DFT results

1. Pt3P7 (space group P1): r²SCAN+rVV10 enthalpy of formation -0.70 eV per atom
2. Er1 O5 Sb1 Zr1 (space group Pcca, #54): r²SCAN+rVV10 enthalpy of formation -3.13 eV per atom
3. MnMoF5 (space group C2/c): r²SCAN+U enthalpy of formation -2.82 eV per atom
4. Co1 Cu2 Ge1 S4 (space group I4̄2m, #121): r2SCAN meta-GGA enthalpy of formation -0.46 eV per atom
5. Mo2 N4 Zn3 (space group P3m1, #156): r2SCAN meta-GGA enthalpy of formation -0.11 eV per atom
6. LaCmAu₂ (space group P6₃/mmc, #194): r2SCAN meta-GGA enthalpy of formation -0.73 eV per atom
7. Ba3 Bi1 O4 Sn1 (space group Cmcm, #63): r2SCAN meta-GGA enthalpy of formation -2.21 eV per atom
8. Al1 B1 N2 (space group P2₁, #4): r2SCAN meta-GGA enthalpy of formation -1.35 eV per atom